First-principles data

PET-OMAD-S (machine-learned potential) run on In6P3As2Sb (P-4m2) finished: shear modulus (Hill average) = 25.32 GPa, Young's modulus (Hill average) = 65.85 GPa, elastic constant C11 = 93.71 GPa, elastic constant C12 = 26.62 GPa, elastic constant C13 = 44.15 GPa, elastic constant C33 = 78.07 GPa
r2SCAN meta-GGA run on PbSiC2 (P3m1) finished: shear modulus (Hill average) = 97.73 GPa, Young's modulus (Hill average) = 239.5 GPa, elastic constant C11 = 283.5 GPa, elastic constant C12 = 79.38 GPa, elastic constant C13 = 56.85 GPa
PET-MAD-S 1.6 (machine-learned potential) run on Hf5C2N3 (R-3m) finished: shear modulus (Hill average) = 154.3 GPa, Young's modulus (Hill average) = 375.0 GPa, elastic constant C11 = 418.9 GPa, elastic constant C12 = 108.2 GPa, elastic constant C13 = 134.3 GPa, elastic constant C33 = 382.1 GPa
SevenNet-0+D3(BJ) (machine-learned potential) run on LiInBr4 (Cmmm) finished: shear modulus (Hill average) = 9.59 GPa, Young's modulus (Hill average) = 25.04 GPa, Poisson's ratio (Hill average) = 0.305
MACE-MPA-0+D3(BJ) (machine-learned potential) run on Mg5Zn2O7 (C2/m) finished: shear modulus (Hill average) = 104.1 GPa, Young's modulus (Hill average) = 257.9 GPa, Poisson's ratio (Hill average) = 0.239, longitudinal speed of sound in a polycrystal = 8.169 km/s, transverse speed of sound in a polycrystal = 4.787 km/s, elastic Debye temperature = 745.9 K
SevenNet-0 (machine-learned potential) run on HfNbO4 (P-4m2) finished: shear modulus (Hill average) = 42.26 GPa, Young's modulus (Hill average) = 116.0 GPa, elastic constant C11 = 268.4 GPa, elastic constant C12 = 193.7 GPa, elastic constant C13 = 71.88 GPa, elastic constant C33 = 210.9 GPa
PET-OMAD-S (machine-learned potential) run on Mg3ZnO4 (Pm-3m) finished: shear modulus (Hill average) = 113.5 GPa, Young's modulus (Hill average) = 279.3 GPa, energy relative to the P4/mmm structure = -3.34 meV/atom, Poisson's ratio (Hill average) = 0.231, longitudinal speed of sound in a polycrystal = 8.548 km/s, transverse speed of sound in a polycrystal = 5.059 km/s
SevenNet-l3i5 (machine-learned potential) run on Li2TaPO6 (P4/m) finished: shear modulus (Hill average) = 122.1 GPa, Young's modulus (Hill average) = 295.1 GPa, elastic constant C11 = 308.3 GPa, elastic constant C12 = 124.3 GPa, elastic constant C13 = 55.11 GPa, elastic constant C33 = 436.0 GPa
DFT (PBEsol) run on CdO (Fm-3m) finished: shear modulus (Hill average) = 48.30 GPa, Young's modulus (Hill average) = 130.6 GPa, Poisson's ratio (Hill average) = 0.352, longitudinal speed of sound in a polycrystal = 5.082 km/s, transverse speed of sound in a polycrystal = 2.430 km/s, elastic Debye temperature = 345.7 K; vs measured: Debye temperature 255 K (NaCl structure, diffraction, neutral-atom scattering factors, X-ray Debye-Waller factors)
MACE-MPA-0 (machine-learned potential) run on Mg4GeSiO8 (I-4) finished: shear modulus (Hill average) = 41.79 GPa, Young's modulus (Hill average) = 109.1 GPa, elastic constant C11 = 121.2 GPa, elastic constant C12 = 80.37 GPa, elastic constant C13 = 72.30 GPa, elastic constant C33 = 148.2 GPa
DFT (PBEsol) run on Cu2In2S3Se (C2) finished: shear modulus (Hill average) = 25.13 GPa, Young's modulus (Hill average) = 67.52 GPa, Poisson's ratio (Hill average) = 0.344, longitudinal speed of sound in a polycrystal = 4.539 km/s, transverse speed of sound in a polycrystal = 2.215 km/s, elastic Debye temperature = 266.2 K
PET-MAD-S 1.6 (machine-learned potential) run on BaIrAgIn2 (I4mm) finished: shear modulus (Hill average) = 21.17 GPa, Young's modulus (Hill average) = 56.82 GPa, elastic constant C11 = 84.95 GPa, elastic constant C12 = 33.16 GPa, elastic constant C13 = 55.11 GPa, elastic constant C33 = 91.87 GPa
PET-OMAD-S (machine-learned potential) run on In3BP2As2 (Pmm2) finished: shear modulus (Hill average) = 33.41 GPa, Young's modulus (Hill average) = 86.27 GPa, Poisson's ratio (Hill average) = 0.291, Vickers hardness (empirical estimate) = 5.044 GPa, longitudinal speed of sound in a polycrystal = 4.654 km/s, transverse speed of sound in a polycrystal = 2.526 km/s
Stillinger-Weber (force field) run on Cd2Hg2S3Te (P3m1) finished: shear modulus (Hill average) = 25.38 GPa, Young's modulus (Hill average) = 66.48 GPa, elastic constant C11 = 93.06 GPa, elastic constant C12 = 42.92 GPa, elastic constant C13 = 38.32 GPa, elastic constant C33 = 99.17 GPa
PBEsol+D3 run on In3GaAs2Bi2 (P-4m2) (remark: doubtful) finished: shear modulus (Hill average) = 16.57 GPa, Young's modulus (Hill average) = 44.63 GPa, elastic constant C11 = 63.98 GPa, elastic constant C12 = 43.31 GPa, elastic constant C13 = 39.06 GPa, elastic constant C33 = 65.69 GPa
DFT (PBE) run on LiSr3TaO6 (R-3c) finished: shear modulus (Hill average) = 47.40 GPa, Young's modulus (Hill average) = 121.2 GPa, elastic constant C11 = 163.6 GPa, elastic constant C12 = 74.12 GPa, elastic constant C13 = 42.43 GPa
DFT (PBEsol) run on InAlAsP (Pmm2) finished: shear modulus (Hill average) = 34.92 GPa, Young's modulus (Hill average) = 89.77 GPa, Poisson's ratio (Hill average) = 0.285, Vickers hardness (empirical estimate) = 5.272 GPa, longitudinal speed of sound in a polycrystal = 5.213 km/s
PET-MAD-S 1.6 (machine-learned potential) run on Hg5S4Se (R3m) finished: shear modulus (Hill average) = 12.45 GPa, Young's modulus (Hill average) = 34.60 GPa, elastic constant C11 = 70.07 GPa, elastic constant C12 = 46.81 GPa, elastic constant C13 = 38.66 GPa, elastic constant C33 = 80.08 GPa
PET-MAD-S 1.6 (machine-learned potential) run on SiSn (P63mc) finished: shear modulus (Hill average) = 29.79 GPa, Young's modulus (Hill average) = 76.46 GPa, energy relative to the P3m1 structure = 39.12 meV/atom, Poisson's ratio (Hill average) = 0.284, Vickers hardness (empirical estimate) = 4.498 GPa, longitudinal speed of sound in a polycrystal = 4.708 km/s
DFT (PBEsol) run on BaSnTi2O6 (P4/mmm) finished: shear modulus (Hill average) = 97.15 GPa, Young's modulus (Hill average) = 248.0 GPa, elastic constant C11 = 312.4 GPa, elastic constant C12 = 123.8 GPa, elastic constant C13 = 117.2 GPa
MACE-MPA-0 (machine-learned potential) run on HfMoS3 (P21/m) finished: shear modulus (Hill average) = 51.57 GPa, Young's modulus (Hill average) = 129.3 GPa, Poisson's ratio (Hill average) = 0.254, longitudinal speed of sound in a polycrystal = 4.798 km/s, transverse speed of sound in a polycrystal = 2.756 km/s, elastic Debye temperature = 346.9 K
PET-OMat-S (machine-learned potential) run on HfMoCo4 (F-43m) finished: shear modulus (Hill average) = 81.48 GPa, Young's modulus (Hill average) = 212.3 GPa, elastic constant C11 = 277.4 GPa, elastic constant C12 = 130.8 GPa, elastic constant C44 = 87.44 GPa
PET-OMat-S (machine-learned potential) run on Hf2ZrCN2 (Imm2) finished: shear modulus (Hill average) = 152.9 GPa, Young's modulus (Hill average) = 377.9 GPa, Poisson's ratio (Hill average) = 0.236, longitudinal speed of sound in a polycrystal = 6.302 km/s, transverse speed of sound in a polycrystal = 3.705 km/s, elastic Debye temperature = 532.1 K
DFT (PBE) run on Sc3Y2N5 (I4/mmm) finished: shear modulus (Hill average) = 133.9 GPa, Young's modulus (Hill average) = 319.7 GPa, elastic constant C11 = 356.5 GPa, elastic constant C12 = 75.17 GPa, elastic constant C13 = 89.69 GPa, elastic constant C33 = 343.1 GPa